Simulation summary

hexagonal HfAgZn (No. 189), (10-10) surface, 6.7 Å slab; HSE06; D(E) averaged from about 0.2 eV below to about 0.2 eV above E_F: 0.532 states/eV per atom
InSn (P-6m2), (11-20) surface, 4.9 Å film; HSE12 (remark: doubtful); D(E) averaged from about 0.2 eV below to about 0.2 eV above E_F: 0.513 states/eV per atom
hexagonal VNiGa (No. 194), (11-20) surface, 4.1 Å slab; HSEsol+SOC; D(E) averaged from about 0.2 eV below to about 0.2 eV above E_F: 0.728 states/eV per atom
orthorhombic Sc7Rh2Se2 (No. 44), (010) surface, 7.0 Å slab; r²SCAN; D(E) averaged from about 0.2 eV below to about 0.2 eV above E_F: 1.072 states/eV per atom
tetragonal TaRh2Ni (No. 139), (100) surface, 3.9 Å slab; AM05; D(E) averaged from about 0.2 eV below to about 0.2 eV above E_F: 0.880 states/eV per atom
tetragonal HfGaAl (No. 129), (100) surface, 5.8 Å slab; r²SCAN (remark: doubtful); D(E) averaged from about 0.2 eV below to about 0.2 eV above E_F: 0.691 states/eV per atom
tetragonal Ti3Te2 (No. 139), isolated sheet, 3 monolayers; rVV10; D(E) averaged from about 0.2 eV below to about 0.2 eV above E_F: 0.986 states/eV per atom
tetragonal Ti2VGe2 (No. 127), (101) surface, 9.3 Å slab; r²SCAN; D(E) averaged from about 0.2 eV below to about 0.2 eV above E_F: 0.677 states/eV per atom
orthorhombic Ti5Si (No. 65), (100) surface, 3.9 Å slab; r²SCAN; D(E) averaged from about 0.2 eV below to about 0.2 eV above E_F: 1.383 states/eV per atom
tetragonal BaAl2Ge2 (No. 139), (100) surface, 8.5 Å slab; vdW-DF-cx (remark: doubtful); D(E) averaged from about 0.2 eV below to about 0.2 eV above E_F: 0.472 states/eV per atom
tetragonal U2Fe2Sn (No. 127), (100) surface, 7.2 Å slab; r²SCAN (remark: doubtful); D(E) averaged from about 0.2 eV below to about 0.2 eV above E_F: 1.050 states/eV per atom; degree of spin polarisation around E_F: 32.51 %; maximum local spin moment: 2.435 Bohr magnetons
CaRu2C2 (I4/mmm), (100) surface, 7.5 Å film; HSE06; D(E) averaged from about 0.2 eV below to about 0.2 eV above E_F: 0.177 states/eV per atom
tetragonal VO (No. 129), (001) surface, 17.9 Å slab; GGA-PBEsol; D(E) averaged from about 0.2 eV below to about 0.2 eV above E_F: 0.783 states/eV per atom
trigonal Ti6N2O (No. 162), (10-10) surface, 17.8 Å slab; WC; D(E) averaged from about 0.2 eV below to about 0.2 eV above E_F: 0.810 states/eV per atom
RhSb, thin film exposing the (001) face, about 10 Å thick, with germanium in place of the outermost antimony; HISS (remark: doubtful); D(E) averaged from about 0.2 eV below to about 0.2 eV above E_F: 0.329 states/eV per atom
tetragonal U2W (No. 139), (100) surface, 5.1 Å slab; r²SCAN; D(E) averaged from about 0.2 eV below to about 0.2 eV above E_F: 2.447 states/eV per atom
cubic MgScRhZn (No. 216), (110) surface, 6.8 Å slab; r²SCAN; D(E) averaged from about 0.2 eV below to about 0.2 eV above E_F: 0.705 states/eV per atom
MgLu2Ge2 (P4/mbm), (100) surface, 7.1 Å film; GGA-PBEsol (remark: doubtful); D(E) averaged from about 0.2 eV below to about 0.2 eV above E_F: 0.423 states/eV per atom
trigonal SrPt2CuSi2 (No. 164), (10-10) surface, 14.4 Å slab; GGA-PBEsol; D(E) averaged from about 0.2 eV below to about 0.2 eV above E_F: 0.473 states/eV per atom
hexagonal ZrAuIn (No. 186); LDA; D(E) averaged from about 0.2 eV below to about 0.2 eV above E_F: 0.304 states/eV per atom
tetragonal SrAgIn2Sn (No. 107), (100) surface, 6.9 Å slab; WC; D(E) averaged from about 0.2 eV below to about 0.2 eV above E_F: 0.417 states/eV per atom
Pd2Au6Al, (100) film, about 14 Å thick (on the ordered crystal's own axes), with Ag for the outermost Au; GGA-PBEsol; D(E) averaged from about 0.2 eV below to about 0.2 eV above E_F: 0.329 states/eV per atom
Cu2Al5, thin film exposing the (101) face, about 8 Å thick, with nickel in place of the outermost copper; GGA-PBEsol; D(E) averaged from about 0.2 eV below to about 0.2 eV above E_F: 0.399 states/eV per atom
rhombohedral Ni2CuAl4 (No. 166); HISS; D(E) averaged from about 0.2 eV below to about 0.2 eV above E_F: 0.254 states/eV per atom
tetragonal YMnAu4 (No. 123); LDA; D(E) averaged from about 0.2 eV below to about 0.2 eV above E_F: 0.354 states/eV per atom; degree of spin polarisation around E_F: -8.73 %; maximum local spin moment: 3.952 Bohr magnetons
LaAl2Ge2, (11-20) film, about 8 Å thick; GGA-PBEsol; D(E) averaged from about 0.2 eV below to about 0.2 eV above E_F: 0.535 states/eV per atom
cubic Sr2Ir (No. 225), (110) surface, 12.6 Å slab; r²SCAN; D(E) averaged from about 0.2 eV below to about 0.2 eV above E_F: 0.908 states/eV per atom
monoclinic Ta3Mo (No. 12), (100) surface, 9.2 Å slab; N12; D(E) averaged from about 0.2 eV below to about 0.2 eV above E_F: 0.965 states/eV per atom
monoclinic Nb2WS4Se2 (No. 8), isolated sheet, 2 monolayers; HSE06+D3(BJ); D(E) averaged from about 0.2 eV below to about 0.2 eV above E_F: 0.492 states/eV per atom
tetragonal Pd4AuZn5 (No. 123); optB88-vdW; D(E) averaged from about 0.2 eV below to about 0.2 eV above E_F: 0.267 states/eV per atom
monoclinic Ca2Pd2Bi (No. 15), (010) surface, 11.3 Å slab; MS-PBEl; D(E) averaged from about 0.2 eV below to about 0.2 eV above E_F: 0.423 states/eV per atom
orthorhombic V5Cr (No. 65); LDA; D(E) averaged from about 0.2 eV below to about 0.2 eV above E_F: 1.422 states/eV per atom